[hybrid DFT (HSE06)] monoclinic KMnF4 (010) surface (P21/c), film thickness 3.8 Å: γ_surf = 0.28 J/m^2
[hybrid DFT (HSE06)] CaAu2Al (R-3m), (11-20) surface, 8.9 Å film (remark: doubtful): density of states N(E) averaged over approximately EF ± 0.2 eV = 0.528 states/eV per atom
[DFT (r2SCAN)] monoclinic Ga5Al7 (100) surface (C2/m), film thickness 13.1 Å: workfunction = 4.28 eV
[DFT (r2SCAN)] Co2VGe2 (I4/mmm): net magnetic moment μ = 0.60 μB/atom
[DFT-PBEsol] BeCu2I4 (I-42m), (101) surface, 21.0 Å film: valence band maximum below the vacuum level = 5.19 eV
[hybrid DFT (HSE06)] UAu2Al2 (Cmme), (110) surface, 4.3 Å film (remark: not the ground state): density of states N(E) averaged over approximately EF ± 0.2 eV = 0.525 states/eV per atom, electron spin polarization in an energy window around EF = -1.57 %
[r2SCAN+D3(BJ)] MgBeZnTe3 (P3m1), (11-20) surface, 4.2 Å film: valence band maximum below the vacuum level = 5.96 eV
[DFT-PBEsol] CsNiC2N2Cl (I4/mmm), Au substituting for Ni (next to 4 C), 1 in 4 (remark: doubtful): calculated largest eigenvalue gap in the neighborhood of the Fermi level = 0.336 eV, calculated gap between the highest occupied and lowest unoccupied levels = 0.000 eV
[HISS] tetragonal Rh4Pt5Zn (101) surface (P4/mmm), film thickness 5.4 Å: calculated energy band gap = 0.00 eV
[rVV10] triclinic AlGa2Se3 (P-1) (remark: doubtful: it relaxed to a cell whose proportions differ from the given one's by over 8%): formation energy per atom = -0.62 eV/atom
[DFT-PBEsol] tetragonal Zr2Si (I4/mcm), substitutional Sn on the Si site, site fraction 1/8: substitution energy E_sub = 1.26 eV
[r2SCAN-L] tetragonal Nb2VC2 (P4/mbm): average volume per atom = 11.2 Å^3/atom
[DFT (r2SCAN)] monoclinic Fe6IrSn (C2/m): average volume per atom = 13.3 Å^3/atom
[DFT-PBEsol] triclinic PdAg2GaF6 (P-1) (remark: doubtful: the average over energy may be far from the value at the Fermi level itself, and can even change the other way): density of states N(E) averaged over approximately EF ± 0.4 eV = 0.281 states/eV per atom
[MACE-MPA-0 (machine-learned potential)] Y4AlSe2 (P21/m), neutral Y vacancy (next to 2 Al and 2 Se), 28-atom cell, from the pure elements: energy of formation = 2.18 eV
[DFT (r2SCAN)] cubic Hf4Co7Ge6 (Im-3m), substitutional Cd on the Ge site, site fraction 1/12: substitution energy E_sub = 1.84 eV
[DFT-PBEsol] cubic TiV3 (Fm-3m): density of states N(E) averaged over approximately EF ± 0.4 eV = 1.763 states/eV per atom
[DFT (r2SCAN)] orthorhombic Hf4AuSiC2 (Amm2): average volume per atom = 15.9 Å^3/atom
[hybrid DFT (HSE06)] hexagonal CaNbB4 (11-20) surface (P6/mmm), film thickness 4.6 Å: workfunction = 3.58 eV
[M11] tetragonal LaCu2BiO2Se2 (P4mm): calculated largest eigenvalue gap in the neighborhood of the Fermi level = 5.618 eV, calculated gap between the highest occupied and lowest unoccupied levels = 5.618 eV
[DFT (r2SCAN)] TaCo6Ge6 (P6/mmm), (10-11) surface, 3.7 Å film: density of states N(E) averaged over approximately EF ± 0.2 eV = 0.750 states/eV per atom
[DFT (r2SCAN)] orthorhombic Mg3Pd2Au4Zn3 (Imm2): formation energy per atom = -0.51 eV/atom
[DFT-PBEsol] tetragonal SrCu2O2 (I41/amd), substitutional Ir on the Sr site, 25% Ir-doped (remark: doubtful: it relaxed to a cell whose proportions differ from the given one's by over 8%): calculated largest eigenvalue gap in the neighborhood of the Fermi level = 1.004 eV, calculated gap between the highest occupied and lowest unoccupied levels = 0.027 eV; vs expt.: undoped SrCu2O2 (I41/amd): band gap = 3.3 eV (298 K)
[DFT (r2SCAN)] NiIn4 (R-3m), Zn substituting for In (12-fold site), 1 in 28: density of states N(E) averaged over approximately EF ± 0.4 eV = 0.427 states/eV per atom